{"compound": "PdGeS3", "space_group": "C2/m, no. 12", "system": "v_S center, lattice site 4i, frac. coords [0.42, 0, 0.71]", "method": "DD-RSH-CAM", "acceptor ionization energy (0/1-) [eV]": 2.00, "transition level ε(0/1-) measured down from the CBM [eV]": 0.73, "transition level ε(1-/2-) measured from the VBM [eV]": 2.51, "transition level ε(1-/2-) measured down from the CBM [eV]": 0.23}
{"compound": "BiGaIr₂S₆", "space_group": "P2₁/m", "system": "Bi antisite on the Ir site, Wyckoff site 2e at 0.46, 0.25, 0.35, growth conditions giving the lowest defect formation energy", "method": "r2SCAN with HSE06 band edges", "remark": "further charges may be stable", "formation energy (E_F = E_g/2) [eV]": 1.44}
{"compound": "Sn2Zn2Sb3P (001) surface", "space_group": "C2, no. 5", "system": "outermost layer half a plane of Sb, subsurface Zn", "method": "r2SCAN+rVV10", "mean of the two principal surface stresses (tension positive) [N/m]": 1.5}
{"compound": "BaP4Te2", "space_group": "Pnma, no. 62", "system": "C_P center, on the 8d position, fractional coordinates 0.07, 0.01, 0.46", "method": "r2SCAN+rVV10 with HSE06 band edges", "number of singly occupied orbitals in the +3 charge state": 0.00, "number of singly occupied orbitals in the +1 charge state": 0.00, "number of singly occupied orbitals in the 0 charge state": 1, "number of singly occupied orbitals in the -1 charge state": 0.00}
{"compound": "CsCdAsSe3", "space_group": "P21/c", "system": "self-trapped hole", "method": "r2SCAN+rVV10", "polaron stabilization energy [eV]": 0.10}
{"compound": "Ba3OS2", "space_group": "P-3m1", "system": "(10-11) surface, ending in half a plane of Ba over S, Ba and O, from the bulk band edges", "method": "HSE06", "electron affinity χ [eV]": 1.18}
{"compound": "C2H10AlB5N2O10 (100) surface", "space_group": "Pc, no. 7", "system": "outermost layer H, subsurface OH2 and, on the other side, outermost layer O, subsurface BO", "method": "r2SCAN+rVV10", "average surface energy [J m⁻²]": 0.69, "height of occupied surface states above the valence-band maximum (VBM) [eV]": 0.23, "mean tensile surface stress τ (in-plane average) [N/m]": 0.0}
{"compound": "Li4WO5", "space_group": "P-1", "system": "interstitial Li", "method": "HSE06", "remark": "further charges may be stable", "transition level ε(1+/0) measured from the VBM [eV]": 4.28, "donor ionization energy (1+/0) [eV]": 0.78}
{"compound": "AmBr2F", "space_group": "Cm, no. 8", "method": "r2SCAN+rVV10", "E_exf per unit area [meV Å⁻²]": 12.6, "exfoliation energy per atom [meV per atom]": 46, "monolayer E_vac − E_VBM [eV]": 7.17}
{"compound": "PTeS3", "space_group": "P21/c, no. 14", "method": "r2SCAN+rVV10", "shortest P–S distance [Å]": 1.97, "shortest Te–S distance [Å]": 2.46}
{"compound": "GaAl3O6", "space_group": "R-3", "system": "interstitial O", "method": "r2SCAN with HSE06 band edges", "remark": "further charges may be stable", "PL FWHM (300 K, hole capture, initial charge -2) [eV]": 0.83}
{"compound": "sinoite (Si2ON2)", "system": "H_N center, defect formation energy minimized over growth conditions", "method": "r2SCAN with HSE06 band edges", "remark": "further charges may be stable", "formation energy (E_F = E_g/2) [eV]": 3.57}
{"compound": "TaScO4", "space_group": "Pnc2, no. 30", "system": "Ti_Ta center", "method": "r2SCAN with HSE06 band edges", "zero-phonon energy for electron capture at a centre of charge 0 [eV]": 4.16, "structural relaxation energy after a defect of charge 0 captures an electron [eV]": 1.19, "avg. phonon energy (e⁻ capture at q = 0) [meV]": 58, "lower bound to the Huang-Rhys S factor for electron capture at a centre in charge state 0": 20.4, "classical energy barrier to non-radiative electron capture by the defect in charge state 0 [eV]": 1.84, "free-to-bound emission peak (radiative electron capture, initial q = 0) [eV]": 2.96}
{"compound": "cubic ZrOS", "system": "Cl_O center", "method": "r2SCAN with HSE06 band edges", "number of singly occupied orbitals in the +1 charge state": 0.00, "number of singly occupied orbitals in the 0 charge state": 1}
{"compound": "ordered Sr0.8Ca0.2Te (001) surface", "space_group": "I4/mmm, no. 139", "system": "outermost layer SrTe, subsurface SrTe and CaTe", "method": "r2SCAN+rVV10", "mean of the two principal surface stresses (tension positive) [N/m]": 0.6}
{"compound": "ScY3O6", "space_group": "Ia-3, no. 206", "system": "N_O center", "method": "HSE06", "remark": "further charges may be stable", "transition level ε(3+/2+) measured from the VBM [eV]": 1.35, "transition level ε(3+/2+) measured down from the CBM [eV]": 4.01, "transition level ε(2+/0) measured from the VBM [eV]": 1.71, "transition level ε(2+/0) measured down from the CBM [eV]": 3.66, "acceptor ionization energy (0/1-) [eV]": 2.37, "transition level ε(0/1-) measured down from the CBM [eV]": 2.99}